DFT results

Compound & Symmetry & System & Functional & Remark & Result \\
\hline
the reaction MoCp2Cl2* → Mo(cyclo[CCHCHCHCH])CpCl2* + H* on Mo(110) precovered with 11.4 Si per nm² & - & 1.75 nm² cell & optB88-vdW//rev-vdW-DF2 & the same calculation in rev-vdW-DF2 missed its lab check on clean surfaces' barriers; the surface itself rearranges; it binds differently on the clean surface & change in transition-state energy from the clean surface, with both energies relative to the gas 2.10 eV \\
H$_{3}$O⁺-assisted hydrolysis of MoO$_{2}$(OH)–OMoO$_{2}$OH (a cluster mimicking MoO$_{3}$) at the Mo–O bond in water & - & 4 additional explicit water molecules, 1 M etchant, hydrolysis & ωB97M-V/SMD//B3LYP-D4 & this method missed its lab check; the change with temperature is unreliable; the metal has fewer neighbors than in many solids, so may react far more easily than its film; the metal may hold too few waters; ωB97M-V's barriers on metals are below measured ones; forms with a further bridge, which can be much lower, were left out & Δ‡G at 80 °C (greatest increase from the reactants or any preceding local minimum) 54.8 kJ/mol; lg(k/s⁻¹) per bond from Eyring theory at 80 °C and c(etchant) = 1 mol/L 4.8; Δ‡G at 160 °C (greatest increase from the reactants or any preceding local minimum) 72.0 kJ/mol; lg(k/s⁻¹) per bond from Eyring theory at 160 °C and c(etchant) = 1 mol/L 4.3 \\
bare Rh(111) & - & band of the Si-H stretch of SiH bonded to Cl and two Rh (one mode per cell) at the reacting site before the step SiH2Cl* → SiH2* + Cl* (earlier: SiH2Cl2 dissociates at its bond to Cl), 1.0 nm² cell & r²SCAN+rVV10 & such values missed their lab check in r2SCAN+rVV10 & ω$_{harm}$ 2195 cm⁻¹; ν$_{anh}$ (Morse estimate) 2113 cm⁻¹; ω$_{harm}$ (D in place of H) 1580 cm⁻¹ \\
PdSi (palladium silicide) & Pnma, no. 62 & freestanding 1.38 nm thick membrane with (010) surface orientation, made, 8-layer slab & r2SCAN & - & geometry-optimised interlayer separation (layers 1 and 2 from the top) 1.564 angstrom; geometry-optimised interlayer separation (layers 2 and 3 from the top) 1.731 angstrom; geometry-optimised interlayer separation (layers 3 and 4 from the top) 1.710 angstrom \\